According to r2SCAN meta-GGA, Sc3NiSi3 (space group C2/m) has an elastic stiffness C46 of 8.1 GPa.
According to r2SCAN meta-GGA, Cs2ZrW3O12 (space group C2) has an elastic stiffness C44 of 71.7 GPa, an elastic stiffness C55 of 70.7 GPa, an elastic stiffness C66 of 41.1 GPa, an elastic stiffness C15 of -17.5 GPa, an elastic stiffness C25 of 15.6 GPa and an elastic stiffness C35 of 0.9 GPa.